Calculated properties

We ran r2SCAN meta-GGA on a (110)-oriented surface of KTi2H2F11 (P-1) (terminated by F (out of 3 F), with H, F, 2 F (out of 3 F) and K beneath, from the bulk band edges) and found that its electron affinity is 4.8 eV.